{"compound": "C_S + C_S (top–bottom nearest neighbors) in MoS2 (2H, free-standing monolayer)", "method": "rev-vdW-DF2", "remark": "such values missed their lab check", "trap level Et − Ev (+1/0) [eV]": -0.26, "trap depth Ec − Et (+1/0) [eV]": 1.99, "CTL (+1/0) w.r.t. vacuum [eV]": -6.42, "trap level Et − Ev (0/-1) [eV]": 0.92, "trap depth Ec − Et (0/-1) [eV]": 0.80, "CTL (0/-1) w.r.t. vacuum [eV]": -5.24}
{"compound": "α-cristobalite SiO2(101) surface with 4.9 single silanol groups per nm²", "system": "band of the Si-O stretch of OH bonded to Ru and Si (mixed with the bend of CH bonded to two C and Ru; one mode per cell) at the reacting site before the step O-Ru(C5H5)* + H2O + H2O → O-Ru(OH)* + CpH + H2O (earlier: RuCp2 binds at O-H and loses Cp as CpH), 1.6 nm² cell", "method": "r²SCAN+rVV10", "remark": "not checked against measurements", "IIR per cell (E ⊥ surface) [km/mol]": 60}